LaMnAl6 (P4/mmm), NSP calculation | PBEsol | volume per atom 18.7 Å3/atom